DFT results

Q: What does r2SCAN+rVV10 give for HfCl4 adsorbed on pristine Cu(100) (1.01 nm² cell)?
A: The change in the cell's dipole moment on adsorption (positive if its positive end points outward) is -0.13 e Å, the change in work function on adsorption is 0.18 eV, the zero-point correction to the adsorption energy is 0.01 eV and the harmonic entropy of adsorption (250 °C, 1 bar) is -175 J/(mol K).

Q: What does HSE06 on r2SCAN+rVV10 geometries give for the 180° polarization domain wall on (10$\bar{1}$0) in wurtzite-structure ZnO (the zigzag inversion boundary IDB*, at -3% biaxial strain across the polar axis) (remark: not checked against measurements; small changes of the gap are unreliable)?
A: The calculated band gap (of a single domain, on the supercell's k-mesh) is 2.50 eV, the calculated band gap (with the walls, on the supercell's k-mesh) is 2.50 eV, the valence band edge relative to a single domain's is 0.05 eV and the conduction band edge relative to a single domain's is 0.05 eV.

Q: What does r2SCAN molecular dynamics give for one impact of a neutral 15 eV Ar atom on Si(100)-(2×1), with one Br on each dimer atom (incident along the normal, aimed at a point 0.1 Å from the highest atom, which is Br, on a line that passes 0.10 Å from Br 2.1 Å above the top and 0.70 Å from Si at the top, slab at 0 K) (remark: one trajectory, not a mean)?
A: The greatest depth of the Ar (below the host's highest atom, negative above it) is -3.64 Å, the closest approach of the projectile to any Br atom is 1.74 Å, the greatest recoil energy of any of the slab's Si atoms is 4.30 eV and the greatest recoil energy of any of the slab's Br atoms is 8.19 eV.

Task: estimate the r2SCAN with HSE06 band edges result for interstitial B in HfSiO4 (space group I41/amd) (remark: a lower state may be missing; an unsure finite-size correction; the host's gap may be too narrow).
Answer: transition level above valence band (+3/+1) 4.35 eV and transition level below conduction band (+3/+1) 2.89 eV

Q: What does r2SCAN+rVV10//rev-vdW-DF2 give for an adlayer of CH3 on Si-terminated NiSi2(111) (1.15 nm² cell) (remark: not checked against measurements)?
A: The mean adsorption energy per adsorbate (negative if bound) (0.9 per nm²) is -2.71 eV, the mean adsorption energy per adsorbate (negative if bound) (3.5 per nm²) is -2.61 eV, the mean adsorption energy per adsorbate (negative if bound) (5.2 per nm²) is -2.55 eV and the mean adsorption energy per adsorbate (negative if bound) (7.8 per nm²) is -2.51 eV.

Task: estimate the rev-vdW-DF2 result for Al(CH$_3$CH(CH$_2$)CH$_3$)3 on the Al/Ni-terminated NiAl(110) surface (remark: some starts fell apart, so it may be short-lived).
Answer: shortest bond from adsorbate Al to surface Ni 2.64 Å, shortest bond from adsorbate Al to surface Al 2.73 Å, shortest bond from adsorbate C to surface Al 2.22 Å, longest Al-C bond length within the adsorbate 2.29 Å and longest C-C bond length within the adsorbate 1.55 Å

Q: What does a collision-limit estimate on CCSD(T)//PBE0-D3(BJ) give for the gas-phase reaction Ni(CO)3(PF3) → Ni(CO)2(PF3) + CO (remark: not checked against measurements; the program warned about an electronic state)?
A: The log10 of an upper bound on the high-pressure rate constant in s⁻¹ (200 °C) is 3.7, the log10 of an upper bound on the high-pressure rate constant in s⁻¹ (300 °C) is 6.3 and the log10 of an upper bound on the high-pressure rate constant in s⁻¹ (400 °C) is 8.2.

Q: What does transition-state theory on RPBE//r2SCAN+rVV10 give for the reaction SiH4(g) → SiH3* + H* (dissociative adsorption; SiH3 goes to the Sn atom and H to the Ge atom) at neighbouring atoms of two dimers in one row (bare Ge and bare Sn) on clean Ge(001)-2×1 (2.56 nm² cell) (remark: r2SCAN+rVV10 missed its lab check on barriers)?
A: The log10 of the rate of crossing the barrier in s⁻¹ (from the gas at 1 Torr, per free site, 300 °C) is -4.7, the log10 of the rate of crossing the barrier in s⁻¹ (from the gas at 1 Torr, per free site, 400 °C) is -3.6 and the log10 of the rate of crossing the barrier in s⁻¹ (from the gas at 1 Torr, per free site, 500 °C) is -2.7.

Q: What does LAK on r2SCAN geometries give for InGaZnO$_4$ (R3m) doped with tantalum to 7.7×10²⁰ atoms/cm³ (6.25% of the gallium sites) (crystal with Ga and Zn in separate layers, periodic array of neutral dopants, at the undoped r2SCAN lattice, no spin-orbit coupling) (remark: not checked against measurements)?
A: The band velocity relative to the undoped band's (corrected for the array's band folding, at the Fermi surface) is 0.97, the spectral weight kept by the unfolded band (at the Fermi surface) is 96 %, the share of the band on Ta (at the Fermi surface) is 1.8 % and the share of the band on the replaced atom before doping (at the Fermi surface) is 1.1 %.

Task: estimate the rev-vdW-DF2//r2SCAN+rVV10 result for the reaction Zr(CH3)* + 3 F* → ZrF3(CH3)(g) at the added Zr atom (originally bonded to 6 F) on β-ZrF$_4$(100) bearing one additional ZrF$_4$ unit (1.54 nm² cell) (remark: not checked against measurements).
Answer: desorption energy of the etch product 1.30 eV

Q: What does PBE0-D3(BJ)//ωB97X-D3(BJ) give for gaseous IrI4 (name: iridium tetraiodide) (remark: not checked against measurements; a ground state's spin is unsure)?
A: The adiabatic electron affinity is 3.84 eV.

Task: estimate the PBEsol result for wurtzite AlN with 8.33% In on the cation sublattice ((0001) film at 0% biaxial strain, one quasi-random Al44In4N48 cell, single domain) (remark: not checked against measurements).
Answer: piezoelectric constant e33 1.49 C/m², piezoelectric constant e31 -0.63 C/m², piezoelectric constant e15 -0.36 C/m² and piezoelectric constant e31,f of a clamped film -1.08 C/m²

Q: What does r2SCAN+rVV10//rev-vdW-DF2 give for N(CH$_3$)$_2$ adsorbed on the Si-terminated (112) surface of tetragonal MoSi$_2$ (remark: the same calculation in rev-vdW-DF2 missed its lab check)?
A: The formation energy (against CH4(g), NH3(g) and H2(g)) is 0.79 eV.

Task: estimate the rev-vdW-DF2 result for SiCl$_2$F$_2$/PtSi(011), Si-terminated, axes b < a < c.
Answer: F-Si bond length within the adsorbate 1.58 Å and Si-Cl bond length within the adsorbate 2.02 Å

Task: estimate the RPBE on rescaled r2SCAN geometries (VASP) result for substitutional Sn solute on the Al site at a coherent (111) twin boundary in aluminum (space group Fm$\bar{3}$m, cubic) (relative to its site in the bulk) (remark: not checked against measurements).
Answer: site energy (0.0 Å from the fault's middle, in hexagonal stacking) -0.080 eV and site energy (2.3 Å from the fault's middle, in cubic stacking) -0.015 eV

Q: What does LAK give for face-centered tetragonal indium (remark: not checked against measurements)?
A: The product ρλ of resistivity and mean free path (constant mean free path, along a) is 7.55 ×10⁻¹⁶ Ω m², the product ρλ of resistivity and mean free path (constant mean free path, along c) is 6.87 ×10⁻¹⁶ Ω m² and the product ρλ of resistivity and mean free path (constant mean free path, averaged over directions) is 7.31 ×10⁻¹⁶ Ω m².